Simulation summary

With r2SCAN meta-GGA, we obtain for the (112) surface plane of BaNiIn2 (Cmcm) (without spin polarization) a vacuum work function of 3.18 eV.
With r2SCAN meta-GGA, we obtain for CaCoN (P4_2/mmc) a Λ at κ_cum/κ_L = 0.5 (r2SCAN phonon BTE, 300 K) of 25.7 nm, a r2SCAN BTE 4ph share of heat-carrying phonon scattering at T = 300 K of 5.6 % and a fraction of bulk lattice thermal conductivity retained at a grain size of 50 nm at 300 K (r2SCAN) of 60.4 %.